Within r2SCAN meta-GGA, a free-standing 3.08 nm thick (111) film of Rh (space group Fm-3m) (14 atomic layers, with 8 O atoms/nm² adsorbed in an ordered layer on the top face, 300 K, current along [10-1], by projection on atomic spheres) is found to have a share of the ballistic conductance (layer 12 from the top) of 6.5 %, a share of the ballistic conductance (layer 13 from the top) of 7.8 % and a share of the ballistic conductance (layer 14 from the top) of 8.6 %.
A freestanding 0.59-nm-thick (101)-oriented thin film of tetragonal MoSi2 (molybdenum disilicide) (space group I4/mmm, No. 139) (6 atomic layers, both faces Si-terminated and cut 0.99 Å above the next Mo layer, with 7.4 N atoms/nm² adsorbed in an ordered layer on the top face, 300 K, current along [010], by projection on atomic spheres) was studied in r2SCAN meta-GGA (remark: partly reconstructed from the ideal cut; magnetic here, unlike the bulk, perhaps spuriously; functionals differ widely on its moments), where its share of the ballistic conductance (on the adsorbed N) equals 6.0 %, its share of the ballistic conductance (layer 1 from the top, Si) equals 2.6 %, its share of the ballistic conductance (layer 2 from the top, Mo) equals 49.8 %, its share of the ballistic conductance (layer 3 from the top, Si) equals 3.1 %, its share of the ballistic conductance (layer 4 from the top, Si) equals 2.2 % and its share of the ballistic conductance (layer 5 from the top, Mo) equals 27.4 %.
Within r2SCAN meta-GGA, a freestanding 0.84-nm-thick (11-20)-oriented thin film of trigonal Pd2Al3 (space group P-3m1, No. 164) (4 atomic layers, 300 K, current along [0001], by projection on atomic spheres) is found to have a share of the ballistic conductance (layer 1 from the top, Al/Pd) of 26.6 % and a share of the ballistic conductance (layer 2 from the top, Al/Pd) of 23.4 %.
Within r2SCAN meta-GGA, a freestanding 1.14-nm-thick (10-10)-oriented thin film of trigonal Cu2Al3 (space group P-3m1, No. 164) (10 atomic layers, both faces Al-terminated, 300 K, current along [1-210], by projection on atomic spheres) is found to have a share of the ballistic conductance (layer 1 from the top, Al) of 7.6 %, a share of the ballistic conductance (layer 2 from the top, Al/Cu) of 15.0 %, a share of the ballistic conductance (layer 3 from the top, Al/Cu) of 12.7 %, a share of the ballistic conductance (layer 4 from the top, Al) of 3.6 % and a share of the ballistic conductance (layer 5 from the top, Al/Cu) of 11.1 %.